First-principles data

* LiH2PO3 (space group Pna21), at 300 K: r²SCAN frequency below which heat is carried (50%) 58 cm-1
* Tb2Cu(SO4)2(OH)4 (space group P21/c), at 300 K: r²SCAN frequency below which heat is carried (50%) 53 cm-1
* Cu3 Ge1 O10 P2 (space group P21/m, no. 11), at 300 kelvin: r²SCAN frequency below which heat is carried (90%) 195 cm-1
* Co1 Mg1 O12 P4 (space group C2/c, no. 15), at 600 kelvin: r2SCAN+U frequency below which heat is carried (50%) 65 cm-1
* rhodium(III) sulfate (space group R-3, no. 148), at 600 kelvin: r²SCAN frequency below which heat is carried (90%) 201 cm-1
* Ba2LaRuO6 (space group R-3), at 300 K: r²SCAN frequency below which heat is carried (50%) 114 cm-1, frequency below which heat is carried (90%) 341 cm-1
* K4Ru2OCl10 (space group I4/mmm), at 300 K: r2SCAN+rVV10 frequency below which heat is carried (90%) 166 cm-1